Task: estimate the HISS + transition-state theory with r2SCAN prefactors result for hydrogen interstitial defect in amorphous In-Ga-Zn oxide of metal composition In:Ga:Zn = 2:1:3 (structure 7, 162 atoms per cell) (remark: a learned potential made the glass; the activation energy is too high, to judge by measurements; the highest saddle's energy is only estimated).
Answer: log10 diffusion coefficient (cm²/s) of the defect with charge +1 at T = 100 °C -18.8, log10 diffusion coefficient (cm²/s) of the defect with charge +1 at T = 200 °C -15.2, log10 diffusion coefficient (cm²/s) of the defect with charge +1 at T = 300 °C -12.8 and log10 diffusion coefficient (cm²/s) of the defect with charge +1 at T = 400 °C -11.1

Task: estimate the HSE06 (partly with r2SCAN force constants) + T-matrix and Boltzmann transport result for Y on Si's site in diamond cubic Si (Fd-3m) (charge -1, Y relaxed off the site, no free-carrier scattering) (remark: the same calculation in r2SCAN missed its lab check on dopants that give free carriers; from a small supercell, whose images affect the defect strongly; rough, as an atom is too loosely held to be harmonic).
Answer: defect density threshold for 10% suppression of κ_ph at room temperature 1.3e+18 cm⁻³ and defect density threshold for 50% suppression of κ_ph at room temperature 2.2e+19 cm⁻³

Task: estimate the transition-state theory on HSE06-D3(BJ)//r2SCAN+rVV10 result for the reaction O-H* + PH3 → O-PH2* + H2 on SiOCH, modeled as methylated amorphous SiO₂ with 2.8 Si-CH₃ and 1.4 OH per nm² (1.45 nm² surface unit cell, gas-phase pressure of 10 Pa) (remark: r2SCAN+rVV10 missed its lab check on sticking probabilities; one patch of a glass that a learned potential made; the slab may have a lower form).
Answer: log10 of the net turnover frequency in s⁻¹ at 150 °C, neglecting competing reactions -29.7, log10 of the net turnover frequency in s⁻¹ at 250 °C, neglecting competing reactions -23.8, log10 of the net turnover frequency in s⁻¹ at 350 °C, neglecting competing reactions -19.8 and log10 of the net turnover frequency in s⁻¹ at 450 °C, neglecting competing reactions -16.9

Task: estimate the PBEsol on r2SCAN geometries result for As on In's site at the I2 stacking fault on (0001) in InN (P6₃mc) (defect charge of 0) (remark: not checked against measurements; the reference site may not be converged; the charge may not stay on the guest).
Answer: segregation energy at the site closest to the fault plane (negative = bound) -0.016 eV and segregation energy at the lowest-energy site near the fault (negative = bound) -0.111 eV